DFT results

When CuSiO3 [Pbcm] is calculated with r2SCAN+U, the crystallographic density D$_x$ is 3.97 g/cm³ and the energy relative to competing phases is 34 meV/atom.

We ran r2SCAN meta-GGA on a (100)-oriented SiCO$_4$ surface [No. 82] and found that its surface energy σ is 1.03 J/m^2.

When ZnAl$_2$TaS$_6$ [No. 156] is calculated with r2SCAN+rVV10, the E$_{form}$ is -1.06 eV per atom.

When the (101) surface of silicon tetraiodide (SiI$_4$) [No. 121] is calculated with r2SCAN meta-GGA, the VBM depth below vacuum is 6.55 eV.

When Sr2N2S [I41/amd] is calculated with r2SCAN meta-GGA, the crystallographic density D$_x$ is 3.87 g/cm³, the energy relative to competing phases is 16 meV/atom and the energy of cohesion is 4.59 eV per atom.

We ran r2SCAN+rVV10 on Ag2SnTe3 [Fddd] and found that its net spin moment is 0.00 μB/atom.

When HfO2 [Pnma] is calculated with r2SCAN meta-GGA, the E$_{form}$ is -3.67 eV per atom. When HfO2 (phase not stated) is measured, the formation enthalpy is -271.5 kcal/mol (298 K).

We ran PET-MAD, harmonic, on a structure that the potential relaxed and DFT didn't on Ru$_3$As$_2$ [No. 12] and found that its lowest Γ-point optical phonon frequency from a machine-learned potential (negative if imaginary) is 27 1/cm, its highest Γ-point phonon frequency without LO-TO splitting (machine-learning potential) is 273 1/cm, its minimum phonon frequency over cell-doubling q-points with a machine-learned interatomic potential (negative values denote imaginary frequencies) is 30 1/cm, its frequency of the most unstable phonon mode with a machine-learned interatomic potential (negative, or 0 if all modes are stable) is 0 1/cm, its highest phonon frequency from a machine-learned interatomic potential is 286 1/cm and its average vibrational frequency calculated with a machine-learned force field is 166 1/cm.

When SrCaNi$_2$O$_4$ [No. 139] is calculated with r2SCAN meta-GGA (remark: the magnetic order is undecided), the net spin moment is 0.19 μB/atom.

We ran r2SCAN meta-GGA on Ge$_3$MoN$_3$ [No. 2] and found that its crystallographic density D$_x$ is 6.03 g/cm³, its energy relative to competing phases is 60 meV/atom, its energy of cohesion is 4.72 eV per atom and its electronic density of states at the Fermi level N(E$_F$) is 0.06 per eV per atom.

We ran r2SCAN meta-GGA on a (110)-oriented LiCd$_2$AlTe$_4$ surface [No. 82] and found that its surface energy σ is 0.38 J/m^2.

We ran DFT (PBEsol) on the (001) surface of Z phase (CrTaN) (NSP calculation) and found that its vacuum work function is 2.76 eV.

When Nb$_3$Ge$_5$ [No. 71] is calculated with r2SCAN meta-GGA, the E$_{form}$ is -0.30 eV per atom.

When Sc$_2$ZrAl [No. 123] is calculated with r2SCAN meta-GGA (remark: the magnetic order is undecided), the net spin moment is 0.00 μB/atom.

When GaAl$_2$MoTe$_6$ [No. 12] is calculated with r2SCAN+rVV10, the crystallographic density D$_x$ is 5.34 g/cm³, the energy relative to competing phases is 93 meV/atom and the energy of cohesion is 3.50 eV per atom.

We ran r2SCAN meta-GGA on PaMn$_2$GaGe [No. 107] and found that its crystallographic density D$_x$ is 9.00 g/cm³, its energy relative to competing phases is 1 meV/atom, its energy of cohesion is 4.27 eV per atom and its electronic density of states at the Fermi level N(E$_F$) is 0.66 per eV per atom.

When ScRuMoO$_6$ [No. 113] is calculated with r2SCAN meta-GGA, the crystallographic density D$_x$ is 5.61 g/cm³, the energy relative to competing phases is 24 meV/atom, the energy of cohesion is 5.98 eV per atom and the electronic density of states at the Fermi level N(E$_F$) is 0.05 per eV per atom.

We ran r2SCAN meta-GGA on La$_4$Fe$_6$O$_{15}$ [No. 8] and found that its V/N is 13.6 Å3/atom.

When CuAu2O4 [Cmmm] is calculated with r2SCAN meta-GGA, the net spin moment is 0.00 μB/atom.

When NbP2Se7 [R-3c] is calculated with r2SCAN+rVV10, the net spin moment is 0.00 μB/atom.

We ran r2SCAN meta-GGA on Zn$_2$ZrGeN$_4$ [No. 9] and found that its V/N is 11.8 Å3/atom.

When La$_{12}$Ni$_7$ [No. 204] is calculated with r2SCAN meta-GGA, the V/N is 26.6 Å3/atom.

When VCrNi$_2$ [No. 119] is calculated with r2SCAN meta-GGA, the E$_{form}$ is -0.03 eV per atom.

We ran r2SCAN meta-GGA on a (112)-oriented MnRhSi surface [No. 62] and found that its surface energy σ is 1.76 J/m^2.

When Cr$_3$ReO$_8$ [No. 164] is calculated with r2SCAN meta-GGA, the G is 130 GPa and the E-modulus is 316 GPa.

We ran r2SCAN meta-GGA on NiSi$_3$ [No. 193] and found that its net spin moment is 0.00 μB/atom.

When a (100)-oriented Al$_2$SiO$_5$ surface [No. 12] is calculated with r2SCAN meta-GGA, the surface energy σ is 0.85 J/m^2.

When ZnCO$_3$·5H$_2$O [No. 2] is calculated with r2SCAN+rVV10, the E$_{form}$ is -1.18 eV per atom.

We ran r2SCAN meta-GGA on Rh$_2$As [No. 225] and found that its net spin moment is 0.00 μB/atom.

We ran r2SCAN+U on LiCrHB$_2$O$_6$ [No. 15] and found that its net spin moment is 0.18 μB/atom.

When CoNb$_8$N$_9$ [No. 187] is calculated with r2SCAN meta-GGA, the crystallographic density D$_x$ is 7.60 g/cm³, the energy of cohesion is 6.70 eV per atom and the electronic density of states at the Fermi level N(E$_F$) is 0.178 per eV per atom.

We ran r2SCAN+U on CuFe2O4 [P-1] and found that its crystallographic density D$_x$ is 5.22 g/cm³ and its energy relative to competing phases is 83 meV/atom. In the lab, CuFe2O4 (spinel) shows a density of 5.38 g/cm³.